Simulation summary

Within PBE+D3(BJ), a (101̄0)-oriented surface of wurtzite gallium monophosphide (P6₃mc) (13.4-Å-thick slab) is found to have an IP of 5.24 eV. In experiments on GaP (F-43m), the ionisation energy is 6 eV (approximate). Within LDA, a 2D sheet of Al₂Ga₄Se₃S₃ is found to have an IP of 5.99 eV. A (110)-oriented surface of LiF (lithium fluoride) (Fm3̄m) (4.3-Å-thick slab) was studied in r²SCAN, where its IP equals 7.24 eV. Experimentally, LiF (Fm-3m) has an ionisation energy of 12 eV (photoemission threshold, Eg + Ea). Within PBE, a (112̄0)-oriented surface of wurtzite indium monoantimonide (P6₃mc) (7.0-Å-thick slab) is found to have an IP of 4.90 eV. Experimentally, InSb (F-43m) has an ionisation energy of 4.8 eV (photoemission threshold). The (010) surface of In2GaP2As (Imm2) (6.1 Å film) was studied in HSE06@PBE, where its IP equals 5.23 eV. A (112̄0)-oriented surface of Be₂Cd₂HgTe₅ (R3m) (8.6-Å-thick slab) was studied in PBE+D3(BJ), where its IP equals 5.13 eV. Vac_O⁰ (site 4 of 4) in a sheet of W₄S₃O₅ (periodic cell with 36 atoms) was studied in LDA (remark: doubtful), where its IP equals 5.41 eV. Within PBEsol, a (112̄0)-oriented surface of ordered Ga₀.₅Al₀.₅P (R3m) (11.6-Å-thick slab) is found to have an IP of 5.54 eV. Within PBEsol, the (11-20) surface of Li2TaNbO6 (R-3) (7.7 Å film) is found to have an IP of 6.96 eV. Within PBE, the (100) surface of CuBiSCl2 (Cmcm) (6.0 Å film) is found to have an IP of 5.86 eV. Within PBEsol, a (110) film of ScN (about 10 Å thick) is found to have an IP of 3.38 eV. A (110)-oriented surface of gamma-cuprous iodide (19.0-Å-thick slab) was studied in PBEsol, where its IP equals 4.61 eV. As measured, CuI (F-43m) has an ionisation energy of 5.2 eV. Within PBE, a 2D sheet of PtS₂ (platinum disulphide) (P3̄m1) (thickness of 3 layers) is found to have an IP of 5.22 eV. Within PBE+rVV10L, a (112̄0)-oriented surface of ordered In₀.₅Al₀.₅P₀.₅As₀.₅ (R3m) (6.1-Å-thick slab) is found to have an IP of 5.27 eV. Within PBEsol, a (010)-oriented surface of MgZn₂O₃ (Imm2) (4.8-Å-thick slab) is found to have an IP of 5.92 eV. Within PBEsol, a (001)-oriented surface of rock-salt rubidium fluoride (Fm3̄m) (8.6-Å-thick slab) is found to have an IP of 5.40 eV. The (010) surface of Li2Ga2Se3S (Cm) (5.9 Å film) was studied in PBEsol, where its IP equals 5.80 eV. Within r²SCAN, a (110)-oriented surface of zinc-blende tin monocarbide (7.1 Å film with H-terminated surfaces) is found to have an IP of 4.71 eV. Within PBEsol, a (112̄0)-oriented surface of B₂NP (R3m) (5.8-Å-thick slab) is found to have an IP of 5.39 eV. Within HSEsol, a (001)-oriented surface of TiGe₂O₆ (C2) (5.8-Å-thick slab) is found to have an IP of 8.36 eV. Within PBE, a (010)-oriented surface of ordered Ga₀.₂₅Al₀.₇₅P₀.₂₅As₀.₇₅ (Cm) (8.0-Å-thick slab) is found to have an IP of 5.35 eV. Within LDA, a (110)-oriented surface of ScB₂N₃ (C2/m) (7.6-Å-thick slab) is found to have an IP of 5.07 eV. Within rev-vdW-DF2, a 2D sheet of 2H-tungsten(IV) telluride (thickness of 4 layers) is found to have an IP of 4.84 eV. A (110)-oriented surface of zinc-blende gallium monoarsenide (F4̄3m) (10.2-Å-thick slab) was studied in PBE, where its IP equals 4.94 eV. As measured, it has an ionisation energy of 5.5 eV (zinc blende, single crystal, (110) face, cleaved in UHV).